DFT results

## CdF₂ (P4₂/mnm), (001) in-plane biaxial strain of +1.2%
PBEsol results
strain normal to the (001) plane: -1.171 %

## PbCdSSe (Pmm2)
r²SCAN results
volume: 32.1 Å³/atom

## Au₆GaSb (Pmm2)
r²SCAN results
remark: doubtful: it includes the strain energy of another functional's geometry
formation energy: 0.03 eV/atom

## Mn₂Co₃Ni₃ (Pmm2)
PBEsol results
magnetic moment: 0.86 μB/atom

## Mg₂GeO₂Se₂ (Cm)
PBEsol results
volume: 20.0 Å³/atom

## TaSbS₅ (I4mm), 20 GPa
optB88-vdW results
density of states within about 0.2 eV of the Fermi level: 0.545 states/eV per atom

## SrInAlO₄ (R3m)
MACE-MPA-0 (machine-learned potential) results
volume: 13.9 Å³/atom

## Os₄GeSi₃ (R3), (112̄0) in-plane biaxial strain of +3%
MACE-MPA-0 (machine-learned potential) results
volume: 14.6 Å³/atom